{"formula": "the reaction RuO3(OH)* + H* → RuO3* + H2O* on Ru(10-11)", "xc": "harmonic transition-state theory on RPBE//rev-vdW-DF2", "remark": "a bond is so stretched that an adsorbate may be little more than its pieces; the saddle is only one stage's, and another may be higher; the barrier may be far too high, as the path may not begin at the reactant's lowest pose; the path may not begin at the reactant's pose; DFT didn't follow the whole path", "log10(k_f/s⁻¹) at 200 °C, per site at unit coverages": 1.0, "log10(k_f/s⁻¹) at 300 °C, per site at unit coverages": 3.1, "log10(k_f/s⁻¹) at 400 °C, per site at unit coverages": 4.6}